Calculated properties

With TASK, we obtain for tetragonal Bi4Ge3O12 (space group I4/mmm) a 50th-percentile optical transition energy of 8.122 eV.
With SCAN+rVV10, we obtain for monoclinic AgP3O8 (space group C2/m) a 50th-percentile optical transition energy of 12.55 eV.
With G0W0+BSE, we obtain for tetragonal K2MgCl2I2 (space group I4/mmm) (at 1.5 GPa) a 50th-percentile optical transition energy of 8.617 eV.
With TPSS, we obtain for tetragonal MgPb3S2SeTe (space group I4mm) (+1.6% uniaxial strain along [110]) a 50th-percentile optical transition energy of 2.942 eV, an energy relative to the unstrained structure of 1.211 meV per atom and a uniaxial normal stress (compression negative) of 0.860 GPa.
With mBJ, we obtain for tetragonal Y2SiCrO8 (space group I-4) a 50th-percentile optical transition energy of 5.764 eV.
With AK13, we obtain for orthorhombic In5As3S3 (space group Pmm2) a 50th-percentile optical transition energy of 4.902 eV.
Calculations on tetragonal ordered Mg0.4Hg0.6S (space group I-4m2) with TASK yield a 50th-percentile optical transition energy of 6.405 eV.
Calculations on tetragonal Rb2TeO2F4 (space group I4/m) (-2.25% uniaxial strain along [100]) with HLE16 yield a 50th-percentile optical transition energy of 12.07 eV.
With r2SCAN meta-GGA, we obtain for monoclinic LaIn2BiSe4 (space group P2/m) a 50th-percentile optical transition energy of 3.009 eV.
With revTPSS, we obtain for orthorhombic Rb2Ag2HfSe4 (space group C222) a 50th-percentile optical transition energy of 5.292 eV.
With MS-B86bl, we obtain for tetragonal CdPbSeTe (space group P4/nmm) (at 1 GPa) a 50th-percentile optical transition energy of 2.232 eV.
Calculations on cubic Xe (space group Fm-3m) with DD-r2SCANH (remark: doubtful: the result may owe much to the strain of another method's geometry) yield a 50th-percentile optical transition energy of 14.06 eV.